Simulation summary

* Ta6VFe (space group #139): DFT-PBEsol incompressibility 215 GPa
* Zr3In (space group #194): DFT-PBEsol incompressibility 105 GPa
* Ta5Nb3Co (space group #44): PET-OMat-S (machine-learned potential) incompressibility 186 GPa
* ZrPtPd2 (space group #63): PET-MAD-S 1.6 (machine-learned potential) incompressibility 164 GPa
* Ge3Cl8 (space group #14): rVV10 incompressibility 20 GPa
* Pt2Pd3Cu (space group P4/mmm): PET-MAD-S 1.6 (machine-learned potential) incompressibility 186 GPa
* CaPt3P (space group #107): DFT-PBEsol incompressibility 166 GPa
* Cs4RuO4 (space group #87): DFT-PBEsol (remark: not the ground state) incompressibility 24 GPa
* CaCu3Ge4O12 (space group #204): DFT-PBEsol incompressibility 218 GPa
* Ti2W5 (space group #166): EAM (force field) incompressibility 220 GPa
* Li3AlGa2O6 (space group #12): DFT-PBEsol incompressibility 138 GPa
* ZrTeHI (space group #160): rVV10 incompressibility 38 GPa
* Y6BiSe5 (space group #12): DFT-PBEsol incompressibility 80 GPa
* Cs2Ca2H2ClF3 (space group #69): DFT-r2SCAN incompressibility 37 GPa
* CuTi2Si2 (space group #12): PET-OMat-S (machine-learned potential) incompressibility 147 GPa
* Al3GaBi4S8 (space group #2): MACE-MPA-0 (machine-learned potential) incompressibility 77 GPa
* NbB3 (space group C2/c): MACE-MPA-0 (machine-learned potential) incompressibility 313 GPa
* Mg2Zn2SiGeO8 (space group Cm): rigid-ion Morse (force field) incompressibility 115 GPa
* CaAu2Zn2Ga2 (space group #166): PET-OMat-S (machine-learned potential) incompressibility 66 GPa
* Ni3Ag3Sn2 (space group #166): MACE-MPA-0 (machine-learned potential) incompressibility 73 GPa
* FeNiTi2O6 (space group #146): SevenNet-l3i5 (machine-learned potential) incompressibility 168 GPa
* Zr2Ir3In2 (space group #166): DFT-PBEsol incompressibility 165 GPa
* CaMgLa4Se6 (space group #10): PET-OMat-S (machine-learned potential) incompressibility 57 GPa
* YTiCu5Pd (space group Pmm2): SevenNet-l3i5 (machine-learned potential) incompressibility 113 GPa